First-principles data

monoclinic TaBiBa2O6, -0.75% [001] uniaxial strain / HSE06 / V/N 16 Å^3/atom
CdLi4N2 (C2/m, monoclinic), (0001) plane strained biaxially by -2.4% / MACE-MPA-0 (machine-learned potential) / V/N 11 Å^3/atom